First-principles data

Calculations on CaMg2S3 (C2/m) with PET-OMat-S (machine-learned potential) yield a volume of 19.6 Å^3/atom.
Calculations on Ag1 Co1 Cu3 (R3m) (-3% biaxial strain in the (0001) plane) with EAM (force field) yield a volume of 12.6 Å^3/atom.
With EAM (force field), we obtain for PtAu (R-3m) a volume of 16.0 Å^3/atom.
With SevenNet-l3i5 (machine-learned potential), we obtain for Co1 Ru7 (Fm$\bar{3}$m) a volume of 13.6 Å^3/atom.
With r2SCAN meta-GGA, we obtain for Co2 Ti5 (C2/c) a volume of 15.3 Å^3/atom.
With r2SCAN+rVV10, we obtain for C1 Co3 Ga1 (Pm$\bar{3}$m) a volume of 10.0 Å^3/atom.
With PET-OMat-S (machine-learned potential), we obtain for Sn3GeSi2 (C2221) a volume of 28.7 Å^3/atom.
Calculations on B5AlP5As (P3m1) with DFT (PBEsol) yield a volume of 13.1 Å^3/atom.